compound	space group	measured	functional	result
Mg2NiO3	#12	-	Boltzmann equation in r2SCAN+U	mode-averaged phonon linewidth normalized by frequency at 300 K in r2SCAN with a Hubbard U correction 1.0 %
Mg2ZnO3	#71	-	DD-RSH-CAM with spin-orbit coupling	theoretical VBM–CBM gap 6.52 eV
gallium nitride	#136	GaN (P63mc): density 6.15 g/cm³ (298 K), cohesive energy 4.48 eV per atom (printed per chemical bond, four bonds per atom pair)	r²SCAN	theoretical density 5.82 g cm⁻³; energy relative to competing phases 56 meV/atom; cohesive energy per atom 4.38 eV atom⁻¹
bismuth(III) carbonate	#8	-	rev-vdW-DF2	atomic volume 11.6 A^3/atom